Computed values

Crystal	Symmetry	System	Functional	Remark	Result
CsB9H14	P-1	valence-band holes	HSE06 with spin–orbit coupling	The holes are so heavy that they may hop rather than move in bands, which the calculation assumes	Seebeck coefficient at 600 K (doping 1e+18 per cm³) 770 μV/K; Seebeck coefficient at 600 K (doping 1e+19 per cm³) 572 μV/K; Seebeck coefficient at 600 K (doping 1e+20 per cm³) 372 μV/K; Seebeck coefficient at 600 K (doping 1e+21 per cm³) 167 μV/K
orthorhombic Bi2Se3	-	valence-band holes	r2SCAN with spin–orbit coupling	The undoped crystal's own electrons and holes change the coefficient by 10 μV/K or more up to 10¹⁸ per cm³ at 600 K and up to 10¹⁹ at 900 K, and the second set's often at heavier doping and lower temperature too. Those values, of which some even have their sign reversed, hang on the gap, and on giving electrons and holes the same relaxation time. r2SCAN usually makes a gap too narrow. HSE06 gives these bands a gap of 0.99 eV	Seebeck coefficient at 600 K (doping 1e+18 per cm³) 658 μV/K; Seebeck coefficient at 600 K (doping 1e+19 per cm³) 485 μV/K; Seebeck coefficient at 600 K (doping 1e+20 per cm³) 290 μV/K; Seebeck coefficient at 600 K (doping 1e+21 per cm³) 117 μV/K
BaCa2Bi2	P-3m1	valence-band holes	HSE06 with spin–orbit coupling	-	Seebeck coefficient at 600 K (doping 1e+18 per cm³) 591 μV/K; Seebeck coefficient at 600 K (doping 1e+19 per cm³) 396 μV/K; Seebeck coefficient at 600 K (doping 1e+20 per cm³) 225 μV/K; Seebeck coefficient at 600 K (doping 1e+21 per cm³) 110 μV/K
orthorhombic BaF2	Pnma	conduction-band electrons	r2SCAN with spin–orbit coupling	-	Seebeck coefficient at 600 K (doping 1e+18 per cm³) -557 μV/K; Seebeck coefficient at 600 K (doping 1e+19 per cm³) -360 μV/K; Seebeck coefficient at 600 K (doping 1e+20 per cm³) -178 μV/K; Seebeck coefficient at 600 K (doping 1e+21 per cm³) -62 μV/K
GeIr2Se5	P2/m	conduction-band electrons	HSE06 with spin–orbit coupling	-	Seebeck coefficient at 600 K (doping 1e+18 per cm³) -611 μV/K; Seebeck coefficient at 600 K (doping 1e+19 per cm³) -413 μV/K; Seebeck coefficient at 600 K (doping 1e+20 per cm³) -218 μV/K; Seebeck coefficient at 600 K (doping 1e+21 per cm³) -70 μV/K
Sr4SnS5	I4	conduction-band electrons	HSE06 with spin–orbit coupling	-	Seebeck coefficient at 600 K (doping 1e+18 per cm³) -631 μV/K; Seebeck coefficient at 600 K (doping 1e+19 per cm³) -434 μV/K; Seebeck coefficient at 600 K (doping 1e+20 per cm³) -252 μV/K; Seebeck coefficient at 600 K (doping 1e+21 per cm³) -104 μV/K
low-BaSi2O5	-	valence-band holes	r2SCAN with spin–orbit coupling	The holes are so heavy that they may hop rather than move in bands, which the calculation assumes	Seebeck coefficient at 600 K (doping 1e+18 per cm³) 820 μV/K; Seebeck coefficient at 600 K (doping 1e+19 per cm³) 621 μV/K; Seebeck coefficient at 600 K (doping 1e+20 per cm³) 423 μV/K; Seebeck coefficient at 600 K (doping 1e+21 per cm³) 229 μV/K
AlF3	Im-3	electrons	HSE06 with spin–orbit coupling	-	Seebeck coefficient at 600 K (doping 1e+18 per cm³) -506 μV/K; Seebeck coefficient at 600 K (doping 1e+19 per cm³) -310 μV/K; Seebeck coefficient at 600 K (doping 1e+20 per cm³) -133 μV/K